{"compound": "CO2-I", "system": "-1.5% uniaxial strain parallel to [110]", "method": "DFT-LDA", "harmonic mean of the directional hole effective masses [m₀]": 5.091}
{"compound": "MgCd2Hg2S5", "space_group": "R3m", "method": "DFT (PBEsol)", "harmonic mean of the directional hole effective masses [m₀]": 0.180}
{"compound": "In4GaB2P7", "space_group": "Imm2", "method": "r2SCAN meta-GGA", "harmonic mean of the directional hole effective masses [m₀]": 0.363}
{"compound": "CuGe2O5", "space_group": "P-1", "system": "on the lattice of CdGe2O5", "method": "AK13", "remark": "doubtful", "harmonic mean of the directional hole effective masses [m₀]": 5.484}
{"compound": "ZnS", "space_group": "P3m1", "system": "biaxial ε∥ = -2%, (10-10) plane", "method": "r2SCAN meta-GGA", "harmonic mean of the directional hole effective masses [m₀]": 0.439, "energy difference ΔE with respect to the unstrained lattice [meV atom⁻¹]": 7.381, "⟨σ∥⟩ (tension positive) [GPa]": -2.959, "lab value": "unstrained ZnS (phase not stated): hole mass 0.57 m_e (average weighted mass)"}
{"compound": "C14H10B2Cl4O4", "space_group": "P-1", "method": "r2SCAN+D4", "remark": "doubtful", "harmonic mean of the directional hole effective masses [m₀]": 3.622}
{"compound": "CaGa4O7", "space_group": "C2/c", "method": "GLLB-SC", "remark": "doubtful", "harmonic mean of the directional hole effective masses [m₀]": 2.074}
{"compound": "KCO2H", "space_group": "Cmcm", "system": "(100) plane strained biaxially by +2%, remaining dimensions unchanged", "method": "AM05", "harmonic mean of the directional hole effective masses [m₀]": 2.775}
{"compound": "CsIF2", "space_group": "R-3m", "method": "WC", "harmonic mean of the directional hole effective masses [m₀]": 2.129}
{"compound": "ZnO", "space_group": "P3m1", "system": "(0001) plane strained biaxially by +3.6%, remaining dimensions unchanged", "method": "r2SCAN+D3(BJ)", "harmonic mean of the directional hole effective masses [m₀]": 0.516, "lab value": "unstrained ZnO (wurtzite, P63mc): hole mass 0.59 m_e"}
{"compound": "MgCdS2", "space_group": "P3m1", "system": "-1% biaxial strain in the (10-10) plane", "method": "MS1", "harmonic mean of the directional hole effective masses [m₀]": 0.611, "energy difference ΔE with respect to the unstrained lattice [meV atom⁻¹]": 1.463, "⟨σ∥⟩ (tension positive) [GPa]": -0.842}
{"compound": "AuZrPO5", "space_group": "C2/c", "method": "r2SCAN meta-GGA", "remark": "doubtful", "harmonic mean of the directional hole effective masses [m₀]": 3.104}
{"compound": "As2SSe2", "space_group": "C2/m", "system": "2 GPa", "method": "rMS-RPBEl", "remark": "doubtful", "harmonic mean of the directional hole effective masses [m₀]": 0.410}
{"compound": "Y2SeH4", "space_group": "R-3m", "method": "vdW-DF-C09", "harmonic mean of the directional hole effective masses [m₀]": 0.090}
{"compound": "GeSbF5", "space_group": "P1", "method": "r2SCAN+rVV10", "remark": "doubtful", "harmonic mean of the directional hole effective masses [m₀]": 4.938}
{"compound": "C5FeS5", "space_group": "C2/c", "method": "DFT-LDA", "harmonic mean of the directional hole effective masses [m₀]": 1.927}
{"compound": "Li2SrGeSe4", "space_group": "I-42m", "system": "1 GPa", "method": "r2SCAN meta-GGA", "harmonic mean of the directional hole effective masses [m₀]": 0.638, "median ħω of optical transitions [eV]": 5.950}
{"compound": "RbKSe5", "space_group": "Cm", "method": "DFT-LDA", "harmonic mean of the directional hole effective masses [m₀]": 0.427}
{"compound": "InAl5P6", "space_group": "C222", "system": "-2.25% biaxial strain in the (001) plane", "method": "DFT (PBEsol)", "harmonic mean of the directional hole effective masses [m₀]": 0.340, "energy difference ΔE with respect to the unstrained lattice [meV atom⁻¹]": 8.366, "⟨σ∥⟩ (tension positive) [GPa]": -2.862}
{"compound": "Cs2HI", "space_group": "P4/mbm", "system": "+1% biaxial strain in the (001) plane, other dimensions held", "method": "MS2", "harmonic mean of the directional hole effective masses [m₀]": 3.777, "energy difference ΔE with respect to the unstrained lattice [meV atom⁻¹]": 0.546, "⟨σ∥⟩ (tension positive) [GPa]": 0.204}
{"compound": "AgPbSeF", "space_group": "P4/nmm", "method": "vdW-DF3-opt1", "harmonic mean of the directional hole effective masses [m₀]": 0.525, "Voigt–Reuss–Hill shear modulus [GPa]": 24.43, "E_Hill [GPa]": 65.24, "elastic modulus C11 [GPa]": 105.1, "elastic modulus C12 [GPa]": 55.07}
{"compound": "perovskite KNiF3", "system": "biaxial ε∥ = +0.75%, (001) plane", "method": "DFT (PBEsol)", "remark": "doubtful", "harmonic mean of the directional hole effective masses [m₀]": 7.928}
{"compound": "PbCd4Se5", "space_group": "Imm2", "method": "r2SCAN meta-GGA", "harmonic mean of the directional hole effective masses [m₀]": 2.294}
{"compound": "CdZrSi2O7", "space_group": "C2", "system": "-3% uniaxial strain parallel to [100]", "method": "DFT-LDA", "remark": "doubtful", "harmonic mean of the directional hole effective masses [m₀]": 1.971}